Simulation summary

r2SCAN+rVV10 run on clean W(110), TaCl5 adsorbed on a full inhibitor layer of (dimethylamino)trimethylsilane (bound by SiMe3(NMe2) → SiC5H14N* + ½ H2; 2.0 per nm²), less one molecule per cell,, 1.48 nm² of surface per supercell finished: shortest adsorbate–surface Cl–W distance (Cl of the adsorbate, W of the surface) = 2.48 Å, shortest adsorbate–surface Ta–W distance (Ta of the adsorbate, W of the surface) = 2.69 Å, height of the precursor Ta atom above the topmost heavy atom of the undisturbed layer = -2.6 Å, total Bader charge of the adsorbed molecule = -1.55 e